Computed values

| compound | case | theory | remark | result |
|---|---|---|---|---|
| bare NiSi(010), in the setting Pnma, whose b is the shortest axis | surface Ni atom (bonded to 4 Si, and to Zr of the adsorbate; level with the adsorbate-free surface's top heavy atom) beside intact adsorbed ZrCp(NMe2)3, coverage 0.44 per nm² | RPBE ΔSCF on r²SCAN+rVV10 geometries | its lab check passed, but had no case like this; the thin slab distorts; the surface is metastable, as it has a lower form; partly dissociated, with a bond stretched by over 18%; its calibration, in a metal, may not carry over | core-level Ni 2p3/2 binding energy (from the Fermi level, calibrated to one measured line) 852.95 eV |
| adsorbate-free Ni (111) facet | surface Ni atom (bonded to 9 Ni, and to Mo of the adsorbate; 0.2 Å below the adsorbate-free surface's top heavy atom) beside the adsorbed product of the step MoCl5 → MoCl4* + Cl*, θ = 1.20 nm⁻² | PBEsol ΔSCF on r²SCAN+rVV10 geometries | its lab check passed, but had no case like this; its calibration, in a metal, may not carry over; the product may have lower forms; about the mean of a spin-split line | core-level Ni 2p3/2 binding energy (from the Fermi level, calibrated to one measured line) 852.49 eV |
| clean (110)-oriented NiAl surface | surface Ni atom (bonded to 6 Al and 4 Ni, and to W of the adsorbate; 0.2 Å below the adsorbate-free surface's top heavy atom) beside intact adsorbed WOCl4, θ = 1.08 nm⁻² | r²SCAN ΔSCF on r²SCAN+rVV10 geometries | its lab check passed, but had no case like this; partly dissociated, with a bond stretched by over 18% | core-level Ni 2p3/2 binding energy (from the Fermi level, calibrated to one measured line) 853.07 eV; core-level Ni 2p3/2 binding-energy shift (relative to the substrate's own line) 0.19 eV; initial-state part of the Ni 2p3/2 shift (relative to the substrate's own line) 0.25 eV; final-state (screening) part of the Ni 2p3/2 shift (relative to the substrate's own line) -0.06 eV |